Computed values

Formula	Symmetry	Theory	Remark	Hole mass (harmonic mean over directions) [m_e]
triclinic C$_{6}$H$_{14}$N$_{4}$O$_{4}$Te$_{2}$	P$\bar{1}$, no. 2	r²SCAN+D3(BJ)-ATM	doubtful	1.432
monoclinic C$_{7}$H$_{4}$NiO$_{2}$S$_{7}$	C2/c, no. 15	rVV10	-	3.930